compound; space group; system; functional; net moment [μB per atom]
Co3NiSiGe; Pm; +1.5% biaxial strain in the (010) plane; PBE; 0.29
Fe2Co7Ni; P3m1, trigonal; ε_biax = +3% in the (0001) plane; PBE; 1.71